{"formula": "OH-terminated amorphous SiO2 (4.1 OH nm⁻²)", "case": "band of the O-H stretch of hydrogen-bonded OH bonded to Si (the lower in wavenumber of 2 such; one mode per cell) at the reacting site after the step (O)2Hf(NEtMe)2* + H2O → (O)2Hf(NEtMe)(OH)* + HNEtMe (earlier: Hf(NEtMe)4 binds at O-H and loses NEtMe as HNEtMe, then the grafted group loses NEtMe as HNEtMe to another O-H), cell area 1.5 nm²", "xc": "r²SCAN+rVV10", "remark": "such values missed their lab check in r2SCAN+rVV10; one small patch, and a learned potential made the glass; the product may have lower forms", "harmonic vibrational wavenumber ν̃ [cm^-1]": 3327, "harmonic wavenumber with deuterium substituted for hydrogen [cm^-1]": 2427}